Simulation summary

- (C_S–V_S) pair, both in one S plane, in free-standing trigonal-prismatic (2H) monolayer WS₂: r2SCAN+rVV10 + spin-orbit coupling (remark: such values missed their lab check) E(0/-) - E_VBM 0.90 eV, E_CBM - E(0/-) 0.81 eV, defect level ε(0/-1) with respect to the vacuum level -4.83 eV, E(-/2-) - E_VBM 2.08 eV, E_CBM - E(-/2-) -0.37 eV, defect level ε(-1/-2) with respect to the vacuum level -3.64 eV
- TaAl₃ (tantalum trialuminide) (No. 139), slip along [11̄0] on the (112) plane, interplanar spacing 2.29 Å at the slip plane: LDA on r2SCAN geometries (remark: not checked against measurements) γus (normal relaxation only) 1130 mJ/m²